Simulation summary

| compound | space group | method | result |
|---|---|---|---|
| SrAl2 | Imma | r2SCAN | E_form -0.3 eV/atom |
| rhombohedral TlSbF6 (thallium hexafluoroantimonate) | R-3, No. 148 | r2SCAN | self-trapping energy for holes 1.24 eV; single-particle level of the hole polaron measured from the VBM 2.86 eV |